With AM05, we obtain for Ca1 K1 O6 Ta1 Zr1 (space group F4̄3m, no. 216) (remark: without LO-TO splitting) a highest zone-center phonon frequency of 905 cm⁻¹.

Calculations on WNi (space group P4/mmm) (-1.6% biaxial strain in the (001) plane) with DFT-PBEsol yield a lowest optical phonon at the zone centre (negative if imaginary) of 175.1 cm⁻¹.